DFT results

an optimally tuned hybrid (PBE-based) predicts that LiSbTe₂ (space group R-3m) has an optimally tuned αSR of 20.4 % and a spread of the WF selected for tuning of 4.89 Å².